Calculations on imidazole adsorbed on bare Cu(111) (molecularly adsorbed at 1.14 per nm²) with r2SCAN+rVV10 yield a min. d(N–Cu), adsorbate N to surface Cu of 2.01 angstrom and a largest change in C-N bond length on adsorption of -0.012 angstrom.